Calculated properties

rev-vdW-DF2 + harmonic transition-state theory gives nitrogen in-diffusion at Ir(111) (N overlayer of areal density 5.2 nm⁻² (3 atoms per cell), most weakly held atom penetrating from its optimal site on the surface to its optimal site no more than 2.15 Å beneath it, remainder left adsorbed) (remark: not checked against measurements; metastable, as a structure with two adatoms bonded lies lower) a log10 of the rate constant in s⁻¹ (200 °C) of -12.6, a log10 of the rate constant in s⁻¹ (300 °C) of -8.1 and a log10 of the rate constant in s⁻¹ (400 °C) of -5.0.
RPBE + harmonic transition-state theory on rescaled rev-vdW-DF2 geometries and vibrations predicts that carbon in-diffusion at Ta(110) (1.6 × 10¹⁴ C atoms/cm², migration from the most favorable site no deeper than 2.15 Å to the most favorable one 2.15–4.3 Å deep) has a log10 of the rate constant in s⁻¹ (200 °C) of -6.5, a log10 of the rate constant in s⁻¹ (300 °C) of -3.1 and a log10 of the rate constant in s⁻¹ (400 °C) of -0.7.
RPBE + harmonic transition-state theory on rescaled rev-vdW-DF2 geometries and vibrations predicts that outward hopping of atomic C at the Mo(110) facet (1.8 at./nm² of C, subsurface-to-surface migration between the most stable sites, starting depth up to 2.15 Å) has a log10 of the rate constant in s⁻¹ (200 °C) of 2.9, a log10 of the rate constant in s⁻¹ (300 °C) of 4.7 and a log10 of the rate constant in s⁻¹ (400 °C) of 6.0.
RPBE + harmonic transition-state theory on rescaled rev-vdW-DF2 geometries and vibrations gives H diffusion into the Si-terminated (112) surface of tetragonal WSi₂ (the most weakly bound atom of an adsorbed layer of 9.7 H atoms/nm² (8 per cell), with the others left on the surface, from its most stable site up to 2.15 Å deep to that 2.15 to 4.3 Å deep, no tunneling) (remark: not checked against measurements) a log10 of the rate constant in s⁻¹ (200 °C) of 10.0, a log10 of the rate constant in s⁻¹ (300 °C) of 10.6 and a log10 of the rate constant in s⁻¹ (400 °C) of 11.0.